[r²SCAN+rVV10] wurtzite AlN co-doped with Ca (16.7% of cation sites) and Zr (16.7% of cation sites), +3% biaxially strained (0001) film, disorder represented by a single Al₃₂Ca₈Zr₈N₄₈ SQS, concerted polarization flip through the flat-layered hexagonal structure (remark: not checked against measurements): switching barrier = 151.8 meV per formula unit, energy of the reversed state relative to the start, with the dopants left in place = -18.2 meV per formula unit, spontaneous polarization (half the charge switched along c) = 93.7 μC/cm²
[r²SCAN ΔSCF on r²SCAN+rVV10 geometries] 0.25 ML O(hcp)/Ru(0001)-(2×2), C atom (bonded to 2 H, N and C; C-N 1.47 Å, C-C 1.52 Å; one of 2 alike) of intact adsorbed SiH2(NEt2)2, adsorbed at an areal density of 0.57/nm² (remark: its lab check passed, but had no case like this; partly dissociated, with a bond stretched by over 18%; at best metastable, as a reacted form is lower; a bond of the surface opens): core-level C 1s binding energy (from the Fermi level, calibrated to one measured line) = 285.46 eV
[r2SCAN] carbon diffusion along the CSL heterointerface of Cu(111) and O-terminated low-quartz SiO₂(0001), surface cell ratio 4:1, misorientation 0°, ε1 = 2.8% and ε2 = 2.8% in SiO₂ (remark: this method missed its lab check; an idealized interface): activation energy including any defect formation (along [-101]) = 0.65 eV, activation energy including any defect formation (along [1-21]) = 0.65 eV, activation energy in the easiest direction minus the bulk's = -0.51 eV, activation energy in the easiest direction minus the bulk's, plus the segregation energy = -1.15 eV
[LAK ΔSCF on r²SCAN geometries] In-Ga-Zn oxide (amorphous, 2:3:1 metal atomic ratio), O atom (of a hydroxyl; neighbours In at 2.11 Å (which has 5 O), In at 2.46 Å (6 O), In at 2.51 Å (5 O); H at 0.977 Å; 0.98 Å from the defect) at interstitial H (charge -1; as a hydroxyl; nearest metals In at 2.6 Å, Ga at 2.8 Å, In at 2.9 Å, Ga at 3.0 Å and In at 3.1 Å) (remark: a learned potential made the glass; metals trap two of the electrons, and in HSE06 such forms are almost never as stable as charge +1; includes a lasting rearrangement of the glass; without the cell's charged background, about 0.2 eV higher per unit of positive charge): core-level O 1s binding-energy shift (relative to its element's mean in the defect-free film) = 1.34 eV
[r²SCAN+rVV10] α-cristobalite SiO₂(101) with single silanols (one OH per surface Si) at 4.9 per nm², reaction O-Mn(C5H5)* + H2O + H2O → O-Mn(OH)* + CpH + H2O (co-reactant's ligand exchange; following O-H* + MnCp2 → O-Mn(C5H5)* + CpH; the grafted Mn is bonded to one O and one OH of the surface), surface supercell of 1.63 nm² (remark: not checked against measurements; the reference surface isn't in its lowest form; the reference surface relaxed to a lower form): co-adsorption energy of both molecules before reaction (negative if bound) = -1.78 eV
[DD-r²SCAN] diamond cubic silicon in Fd3̄m, No. 227, S-B pair (S_Si–B_Si), net spin moment: 0 μB for charge +1, 1 μB for charge 0 (remark: such values missed their lab check): emission width at 0 K (electron capture at charge +1) = 0.08 eV, emission width at 0 K (hole capture at charge 0) = 0.09 eV
[r²SCAN+rVV10] (0001)-cut slab of B4 (wurtzite, P63mc) ZnO with 6 cationic layers and vacuum on both sides, 2×2 supercell, 1 NH₂⁻ adsorbed on the positive surface and as many H⁺ on the negative surface per 36 Å² cell (remark: not checked against measurements): mean bond length of NH2 bound to 2 cations (at the polarization's positive face) = 2.06 Å, mean Bader charge of NH2 bound to 2 cations (at the polarization's positive face) = -0.55 e, mean bond length of O bound to 4 cations (at the polarization's positive face) = 1.99 Å, mean Bader charge of O bound to 4 cations (at the polarization's positive face) = -1.26 e
[r²SCAN on HSE06 geometries] cubic yttria, Hf-Ca pair (Hf_Y–Ca_Y), charge +1, spin 1/2, on the Y site with 6 O at a mean 2.28 Å and the Y site with 6 O at a mean 2.28 Å, about C1 symmetry, nucleus: O with 4 Y at 2.25 to 2.33 Å, 2.85 Å from the atom with the most spin (remark: the sign means little, as η is near 1): quadrupole coupling eQVzz/h of ¹⁷O = 1.10 MHz